DFT results

## α-cristobalite SiO2(101) with 4.9 single silanols per nm², band of the Si-O stretch of OH bonded to Si (the higher in wavenumber of 2 such; one mode per cell) at the reacting site before the step O-Hf(C5H5)(NMe2)2* → O-HfH(C5H5)(NMe2)* + MeN=CH2 (earlier: HfCp(NMe2)3 binds at O-H and loses NMe2 as HNMe2), 1.6 nm² cell
rev-vdW-DF2 results
remark: such values missed their lab check in r2SCAN+rVV10
vibrational frequency in the harmonic approximation: 946 cm-1

## monoclinic HfO2, Zr_Hf–F_O, charge 0, spin 1/2, on the O site with 3 Hf at a mean 2.08 Å, about C1 symmetry, nucleus: Hf with 7 O at 2.03 to 2.25 Å, 3.37 Å from the atom with the most spin
HSE06 hybrid DFT results
remark: hardly checked against measurements for such a metal; the isotropic part lacks core polarization
¹⁷⁷Hf principal hyperfine coupling constant (smallest in magnitude): -4.03 MHz
¹⁷⁷Hf HFC principal value A_ii (second largest in magnitude): -5.27 MHz
¹⁷⁷Hf HFC principal value A_ii (greatest in magnitude): -6.19 MHz